We ran r2SCAN+rVV10 on a vacuum-separated Hf0.5Zr0.5O2 (112) slab containing 8 cation planes and constructed from the tetragonal structure (space group P42/nmc) (indexed on a 3.6 × 3.6 × 5.2 Å cell, Hf and Zr in alternate planes, with 3 HF taken up on each face per 37 Å² cell) (remark: not checked against measurements; it may have no barrier to the lower form; only metastable) and found that its mid-film cation–anion polar displacement (in-plane magnitude) is 0.045 Å.